Simulation summary

trigonal Bi1 O6 W1 Y1 in P-31c, no. 163 | r2SCAN shifted to the HSE06 gap + SOC | refractive index at long wavelengths: 2.37 | electronic permittivity: 5.63 | refractive index at 589 nm: 2.52 | birefringence at long wavelengths: 0.060 | birefringence at 589 nm: 0.047 | onset of direct absorption at 1 per μm: 3.04 eV
monoclinic Ag1 K3 S6 U2 in C2/m, no. 12 | r2SCAN+rVV10 | mean Bader charge (K): 0.80 e | mean Bader charge (Ag): 0.49 e | mean Bader charge (U): 2.10 e | mean Bader charge (S): -1.18 e
TiO in P1 | r2SCAN+U | effective density of valence states at 300 K: 1.3e+20 per cm³ | distance to the next valence band of its spin: 0.18 eV | distance to the valence top of the other spin: 0.33 eV
trigonal La2 Pd1 Pt1 Sb2 in P3m1, no. 156 | r2SCAN+rVV10 | elastic constant (C11): 169 GPa | elastic constant (C12): 106 GPa | elastic constant (C13): 57.0 GPa | elastic constant (C33): 101 GPa | elastic constant (C44): 41.2 GPa | elastic constant (C14): 0.6 GPa
orthorhombic Cu14 Ga1 Zn1 in Amm2, no. 38 | DFT (r2SCAN) | electrons per atom (filled shells, Cu 3d): 9.8 | band centre from the Fermi level (filled shells, Cu 3d): -3.11 eV | electrons per atom (filled shells, Zn 3d): 10 | band centre from the Fermi level (filled shells, Zn 3d): -7.92 eV | electrons per atom (filled shells, Ga 4s): 1.4 | band centre from the Fermi level (filled shells, Ga 4s): -7.40 eV
triclinic Ga3 In1 Sn1 in P-1, no. 2 | DFT (r2SCAN) | field gradient Vzz (In): -6.54 ×10²¹ V/m² | field gradient's asymmetry (In): 0.40 | quadrupole coupling size (In): 122 MHz | highest NQR line (In): 20.1 MHz | field gradient Vzz (Sn): -8.24 ×10²¹ V/m² | field gradient's asymmetry (Sn): 0.33
orthorhombic Ir3 Mg1 in Cmmm, no. 65 | DFT (r2SCAN) | nearest neighbours (Ir–Ir): 2.73 Å | nearest neighbours (Mg–Ir): 2.73 Å
C20H16Cl2N4O8Pt in P-1 | hybrid DFT (HSE06) | calculated band gap: 3.44 eV
tetragonal Al1 Ba2 Ga7 in P-4m2, no. 115 | DFT (r2SCAN) | calculated band gap: 0.00 eV
orthorhombic Al2 Ga9 Y3 in Immm, no. 71 | DFT (r2SCAN) | interband ε2 (3 eV): 20 | interband ε2 (5 eV): 6.7
ZnIn in Pm-3m | DFT (r2SCAN) | states at the Fermi level per eV per atom of its element (Zn 3d): 0.008 | states at the Fermi level per eV per atom of its element (In 5s): 0.13 | states at the Fermi level per eV per atom of its element (In 5p): 0.38
orthorhombic Ag1 Hf1 S5 Sr2 in Cmc2_1, no. 36 | DFT (r2SCAN) | states at the Fermi level per eV per atom of its element (Ag 4d): 0.45 | states at the Fermi level per eV per atom of its element (Sr 4d): 0.046 | states at the Fermi level per eV per atom of its element (Hf 5d): 0.066 | states at the Fermi level per eV per atom of its element (S 3p): 0.41
tetragonal Ba2 O6 Pd1 Ru1 in I4/m, no. 87 | DFT (r2SCAN) | states at the Fermi level per eV per atom of its element (Ba 5d): 0.060 | states at the Fermi level per eV per atom of its element (Pd 4d): 0.52 | states at the Fermi level per eV per atom of its element (Ru 4d): 0.94 | states at the Fermi level per eV per atom of its element (O 2p): 0.26
Hf2MoZn2 in Cmmm | DFT (r2SCAN) | states at Fermi level with spin-orbit coupling: 0.71 per eV per atom
monoclinic Ca9 Fe2 N8 in C2/m, no. 12 | DFT (r2SCAN) | gap slope with pressure: -3.8 meV/GPa | calculated gap slope with log volume: 0.19 eV | calculated least direct gap slope with log volume: -0.03 eV | log moment slope with log volume: 0.13 | hydrostatic bulk modulus: 49.8 GPa
SrPdAgGa2 in I-4m2 | DFT (r2SCAN) | interband ε2 (3 eV): 4.5 | interband ε2 (5 eV): 5.1
monoclinic C6H9Cl3O3 in P2_1, no. 4 | hybrid DFT (HSE06) | calculated least direct gap: 6.28 eV | calculated band gap with spin-orbit coupling: 6.23 eV
monoclinic Cl4 Li1 Rb1 Sr1 in P2_1/m, no. 11 | r2SCAN+rVV10 shifted to the HSE06 gap | refractive index at long wavelengths: 1.64 | electronic permittivity: 2.68 | refractive index at 589 nm: 1.66 | birefringence at long wavelengths: 0.018 | birefringence at 589 nm: 0.019 | Abbe number: 49
PrTi2Al20 in Fd-3m | DFT (r2SCAN) | unscreened plasma energy of free electrons: 3.11 eV | lowest plasmon: 15.89 eV | plasmonic quality −ε1/ε2 at 633 nm: 0.66 | sunlight absorbed by an opaque piece: 26 % | daylight through a 10 nm film: 15 % | mean interband ε2 from 800 to 2500 nm: 99
K3Co2F7 in C2 | r2SCAN+U | shear modulus: 28.5 GPa | Young's modulus: 74.3 GPa | Poisson ratio: 0.30 | density: 3.50 g/cm³ | hydrostatic bulk modulus: 62.2 GPa | universal anisotropy index: 0.43
CdAl4As4Se in R3m | DFT (r2SCAN) | bulk over shear modulus: 1.91 | longitudinal sound speed: 5.36 km/s | transverse sound speed: 2.97 km/s | mean sound speed: 3.31 km/s | Debye temperature: 342 K | minimum lattice thermal conductivity: 0.76 W/(m K)
tetragonal As4 Ba2 Pd3 Rh1 in P-4m2, no. 115 | DFT (r2SCAN) | interband ε2 (3 eV): 7.2 | interband ε2 (5 eV): 7.8
ScZrTaO6 in P42nm | DFT (r2SCAN) | mean Bader basin volume (Sc): 8.4 Å³ | mean Bader basin volume (Zr): 10.1 Å³ | mean Bader basin volume (Ta): 9.0 Å³ | mean Bader basin volume (O): 13.7 Å³
triclinic As1 Br1 F3 K1 in P-1, no. 2 | DFT (r2SCAN) | distance to the next valence band: 0.12 eV